[r²SCAN+U shifted to the HSE06 gap] Mn₃Fe₂Ti(PO₄)₆ in P1, No. 1: calculated onset above band gap = 1.11 eV, onset of direct absorption at 10 per μm = 2.41 eV, direct absorption at 589 nm = 0.00 per μm, efficiency of an ideal solar cell 0.5 μm thick by direct absorption = 6.8 %
[r2SCAN meta-GGA] LaInO₃ in Imma, No. 74: field gradient Vzz (La) = -16.9 ×10²¹ V/m², field gradient's asymmetry (La) = 0.69, quadrupole coupling size (La) = 84.4 MHz, highest NQR line (La) = 17.2 MHz, field gradient Vzz (In) = 3.92 ×10²¹ V/m², field gradient's asymmetry (In) = 0.95
[r²SCAN+rVV10] LaSeCl in Pnma: band centre from the valence band top (filled shells, Cl 3p) = -4.14 eV
[r2SCAN meta-GGA] Y₆AsP₃Se₂ in C2/m, No. 12: mean Bader charge (Y) = 1.81 e, mean Bader charge (As) = -1.89 e, mean Bader charge (P) = -2.00 e, mean Bader charge (Se) = -1.50 e
[r2SCAN meta-GGA] Rh₂Zn₃Sn₂ in P6₃/mmc, No. 194: bulk modulus = 125 GPa
[r²SCAN shifted to the HSE06 gap] RaZr(AsO₄)₂ in C2/m, No. 12: onset of direct absorption at 1 per μm = 6.31 eV, calculated onset above band gap = 0.47 eV, onset of direct absorption at 10 per μm = 6.80 eV, direct absorption at 589 nm = 0.00 per μm, efficiency of an ideal solar cell 0.5 μm thick by direct absorption = 0.0 %
[r2SCAN meta-GGA] NiRh₄Ga₃ in R3̄m, No. 166: states at the Fermi level = 0.50 per eV per atom
[r2SCAN meta-GGA] Sr₃Ag in P4/mmm, No. 123: field gradient Vzz (Ag) = -0.13 ×10²¹ V/m², field gradient's asymmetry (Ag) = 0.00
[HSE06 hybrid DFT] Tl2CdInCl5 in Immm: calculated least direct gap = 4.18 eV, calculated band gap with spin-orbit coupling = 3.82 eV, calculated least direct gap with spin-orbit coupling = 4.08 eV
[r²SCAN+U] KCr3O5 in C2/m: electron density of states mass = 5.5 m_e, effective density of conduction states at 300 K = 3.2e+20 per cm³, distance to the next conduction band of its spin = 0.11 eV, distance to the conduction bottom of the other spin = 0.25 eV, hole mass = 5.1 m_e, hole density of states mass = 4.3 m_e
[r2SCAN meta-GGA] Ca₂RhSnO₆ in P2₁/c, No. 14: nearest neighbours (Rh–O) = 1.99 Å, nearest neighbours (Sn–O) = 2.05 Å, nearest neighbours (Ca–O) = 2.31 Å
[r²SCAN+rVV10] C₆H₁₈I₄N₂Pb in P2₁/c, No. 14: mean electron mass = 0.46 electron masses
[HSE06 hybrid DFT] FeV(P₂O₇)₂ in P1, No. 1: calculated band gap = 2.33 eV
[r²SCAN with spin–orbit coupling] Sr₄CaO₅ in I4/m, No. 87: valence spin splitting = 0.00 meV, valence spin splitting coefficient α = 0.00 eV Å, conduction spin splitting = 0.00 meV, conduction spin splitting coefficient α = 0.00 eV Å
[r²SCAN+rVV10] YAsS₃ in Ama2, No. 40: electron mass (along b) = 0.24 m_e, electron mass (along c) = 0.28 m_e, electron mass (along a) = 1.2 m_e
[HSE06 hybrid DFT] LaY3Sc4O12 in Pm: calculated band gap = 6.14 eV
[r2SCAN meta-GGA] triclinic K₂Mo₄O₁₃: energy above hull = 15 meV/atom, cohesive energy = 5.39 eV/atom, density = 3.91 g/cm³
[r2SCAN meta-GGA] Y₂FeRu₃ in R3̄m, No. 166: volume = 17.4 Å³ per atom
[r²SCAN shifted to the HSE06 gap] BaHf₁₅O₃₁ in P1, No. 1: refractive index at long wavelengths = 2.09, electronic permittivity = 4.38, refractive index at 589 nm = 2.13, birefringence at long wavelengths = 0.042, birefringence at 589 nm = 0.045, Abbe number = 46
[r2SCAN meta-GGA] TiIn2 in P4/mmm: site moments (Ti) = 1.02 μB
[r²SCAN+rVV10] C15H11NO2 in P21: field gradient Vzz (N) = -7.63 ×10²¹ V/m², field gradient's asymmetry (N) = 0.13, quadrupole coupling size (N) = 3.77 MHz, highest NQR line (N) = 2.96 MHz
[r2SCAN meta-GGA] SrCu₄In₂ in I4/mcm, No. 140: electrons per atom (filled shells, Cu 3d) = 9.8, band centre from the Fermi level (filled shells, Cu 3d) = -3.06 eV, electrons per atom (filled shells, In 5s) = 1.4, band centre from the Fermi level (filled shells, In 5s) = -5.85 eV, electrons per atom (filled shells, In 5p) = 2.9, band centre from the Fermi level (filled shells, In 5p) = -2.57 eV
[HSE06 hybrid DFT] Mo₂O₃(PO₄)₂ in Pnma, No. 62: calculated least direct gap = 3.18 eV, calculated band gap with spin-orbit coupling = 3.08 eV
[r2SCAN meta-GGA] Ag2Zn7Al2 in C2/m: mean Bader basin volume (Ag) = 19.0 Å³, mean Bader basin volume (Zn) = 15.9 Å³, mean Bader basin volume (Al) = 11.7 Å³